First-principles data

We ran PET-OMat-S (machine-learned potential) on Ni4CoAl5 [P4/mmm] and found that its compression modulus is 160 GPa.
We ran DFT (LDA) on HfNi2Zn [P4/mmm] and found that its compression modulus is 192 GPa.
We ran DFT (r2SCAN) on the nickel silver arsenide NiAgAs [F-43m] and found that its compression modulus is 120 GPa.
When NaBa2O6Br [Fm-3m] is calculated with MACE-MPA-0 (machine-learned potential), the compression modulus is 71 GPa.
We ran DFT (PBEsol) on the Rh-Pt-Al compound Rh3PtAl4 [Pmmm] and found that its compression modulus is 210 GPa.
When the Hf-Rh-Pb compound Hf6RhPb2 [P-62m] is calculated with SevenNet-0 (machine-learned potential), the compression modulus is 107 GPa.
When MnAuIn [I4mm] is calculated with PET-OMat-S (machine-learned potential), the compression modulus is 73 GPa.
We ran PET-MAD-S 1.6 (machine-learned potential) on K9NTe3 [Pm-3m] and found that its compression modulus is 17 GPa.
We ran PET-OMat-S (machine-learned potential) on Cs2SCl4Br2 [I4/mmm] and found that its compression modulus is 11 GPa.
When CTe2 [Pa-3] is calculated with r²SCAN+D3(BJ), the compression modulus is 7 GPa.
We ran DFT (PBEsol) on Ga2AlAs2Sb [P3m1] and found that its compression modulus is 62 GPa.
When Ni2AgPb [Fm-3m] is calculated with MACE-MPA-0 (machine-learned potential), the compression modulus is 105 GPa.
When Ta5Fe [P4/mmm] is calculated with EAM (force field), the compression modulus is 173 GPa.
When the Mg-Pd-Ag compound Mg4PdAg2 [R-3m] is calculated with MACE-MPA-0 (machine-learned potential), the compression modulus is 52 GPa.
When Zr2N2Te [Immm] is calculated with SOGGA11, the compression modulus is 113 GPa.
When the strontium sodium sulfide SrNa2S2 [P-3m1] is calculated with DFT (PBEsol), the compression modulus is 39 GPa.
When Cu3Si2GeP6 [C2] is calculated with SevenNet-l3i5 (machine-learned potential), the compression modulus is 89 GPa.
We ran MACE-MPA-0 (machine-learned potential) on AgGaSe2O8 [C2/m] and found that its compression modulus is 41 GPa.
When Li2MgGeTe4 [I-4] is calculated with WC, the compression modulus is 27 GPa.
When the La-Au-Ga compound LaAu4Ga3 [P4/mmm] is calculated with HISS, the compression modulus is 101 GPa.
We ran rVV10 on Hf2NbTe6 [C2/m] and found that its compression modulus is 29 GPa.
When Li2HgGeS2Se2 [Fmm2] (keeping the Li2HgSiS2Se2 lattice) is calculated with PET-MAD-S 1.6 (machine-learned potential), the compression modulus is 44 GPa.
When CuAgHgSnTe4 [I-4] is calculated with SevenNet-0 (machine-learned potential), the compression modulus is 40 GPa.
When the V-Ir compound VIr3 [I4/mmm] is calculated with DFT (r2SCAN), the compression modulus is 343 GPa.